When Sc₂Re₃Os intermetallic [P6₃/mmc, No. 194] is calculated with r2SCAN, the net magnetic moment is 0.00 μB per atom.
We ran HSE06 on NaHfPS [R3m] and found that its net magnetic moment is 0.00 μB per atom.
When Cs2Al2S3Br2 [R32] is calculated with PBE, the net magnetic moment is 0.00 μB per atom.
We ran r2SCAN on C15 LuRh2 [Fd-3m] and found that its net magnetic moment is 0.00 μB per atom.
When ScHS₂ [Cmc2₁, No. 36] is calculated with r²SCAN+rVV10, the net magnetic moment is 0.00 μB per atom.
When K₂AuPSe₄ [P2₁/m, No. 11] is calculated with r²SCAN+rVV10, the net magnetic moment is 0.00 μB per atom.
When Li2TiF6 [P42/mnm] is calculated with PBE, the net magnetic moment is 0.00 μB per atom.
We ran r²SCAN+U on lithium cobalt aluminum oxide (LiCo₂AlO₄) [P-42m, No. 111] and found that its net magnetic moment is 0.00 μB per atom.
When potassium sodium thallium bromide (KNa₂TlBr₄) [R-3m, No. 166] is calculated with r²SCAN+rVV10, the net magnetic moment is 0.00 μB per atom.
When LiC₆Br [P-6m2, No. 187] is calculated with r²SCAN+rVV10, the net magnetic moment is 0.00 μB per atom.
When TiVS2 [P63/mmc] is calculated with r2SCAN, the net magnetic moment is 0.00 μB per atom.
We ran r2SCAN on lithium strontium calcium nitride (Li₂SrCaN₂) [P-4m2, No. 115] and found that its net magnetic moment is 0.00 μB per atom.
When manganese palladium arsenide (MnPd₂As) [I4/mmm, No. 139] is calculated with r2SCAN, the net magnetic moment is 1.02 μB per atom.
When VO [P63/mmc] is calculated with r²SCANh, the net magnetic moment is 0.00 μB per atom.
When CoNi2Be4B3 [Cmc21] is calculated with PBE, the net magnetic moment is 0.00 μB per atom.
When Mg(HSO₄)F [Cc, No. 9] is calculated with r²SCAN+rVV10, the net magnetic moment is 0.00 μB per atom.